Computed values

NdCuIn3 [I4mm]
functional: MACE-MPA-0 (machine-learned potential)
GH: 29.01 GPa
isotropic Young's modulus in the Voigt–Reuss–Hill (VRH) scheme: 75.90 GPa
single-crystal elastic constant C11: 94.50 GPa
single-crystal elastic constant C12: 46.07 GPa
single-crystal elastic constant C13: 53.47 GPa
single-crystal elastic constant C33: 99.75 GPa